DFT results

DFT (PBE) run on hexagonal ordered Ge1.5Si1.5N4 (space group P-6), +1.5% biaxial strain in the (0001) plane (remark: without LO-TO splitting) finished: highest optical phonon frequency at Γ = 930 1/cm
DFT (PBE) run on orthorhombic HfGeO4 (space group Cmmm) (remark: without LO-TO splitting) finished: highest optical phonon frequency at Γ = 773 1/cm